First-principles data

We ran optB86b-vdW on FeNiGe (P6₃/mmc) and found that its density of states within about 0.4 eV of the Fermi level is 0.960 states/eV per atom, its spin polarisation near the Fermi level is -49.09 % and its largest spin moment on one atom is 2.155 μB.
When wurtzite AlP is calculated with r2SCAN, the electron effective mass is 0.32 m_e.
When WMoP₂As₂ (Cm) is calculated with MACE-MPA-0 (machine-learned potential), the formation energy is -0.25 eV/atom.
When ordered GeS₁.₅Se₀.₅ (P3m1) is calculated with PET-MAD-S 1.6+D3(BJ) (machine-learned potential), the volume is 20.4 Å³/atom.
When InGaAl₂P₄ (P4̄m2) (SL with (m, n) = (1, 1)) is calculated with HSE06@PBE, the calculated band gap is 2.29 eV.
When BaSrCd₄As₄ (P3̄m1) (SL with (m, n) = (1, 1)) is calculated with PBE, the formation energy is -0.64 eV/atom.
We ran PBEsol on TaSiC₂ (P6₃mc) and found that its density is 7.965 g/cm³, its mean distance to the nearest neighbour is 1.955 Å, its lattice constant a is 3.189 Å, its lattice constant c is 11.03 Å and its mean distance from Ta to its 4 nearest neighbours is 2.067 Å.
We ran LDA on a two-dimensional structure of WS₂ (180°-twisted bilayer, S-on-S stacking) and found that its ionization potential is 5.79 eV.
When Zr₄CN₃ (C2/m) is calculated with PBE, the volume is 12.4 Å³/atom.
We ran r2SCAN on YTlOSe (Pmm2) (remark: doubtful: it includes the strain energy of another functional's geometry) and found that its formation energy is -1.84 eV/atom.
When a two-dimensional structure of BiSbTe₃ (180°-twisted bilayer, Te-on-Te stacking) is calculated with r2SCAN+D4, the calculated band gap is 0.90 eV.
When a two-dimensional structure of Sb₂SeTe₂ (2L, θ = 180°, Te atop Sb) is calculated with PBE+D3(BJ) (remark: doubtful), the ionization potential is 5.26 eV.
When In2Al2SbAsP2 (Pmm2) (2 + 2 superlattice) is calculated with PBEsol, the volume is 25.4 Å³/atom.
We ran r2SCAN+D3(BJ) on ordered Sr₀.₅Ca₀.₅H₂ (P4/mmm) (SL with (m, n) = (1, 1)) and found that its bulk modulus is 41 GPa.
We ran PW91 on ordered GaP₀.₅Sb₀.₅ (R3m) (remark: doubtful: it includes the strain energy of another functional's geometry) and found that its formation energy is -0.22 eV/atom.
When Ti₂NbVCr₂N₆ (P3m1) (SL with (m, n) = (1, 1)) is calculated with LDA, the formation energy is -1.37 eV/atom.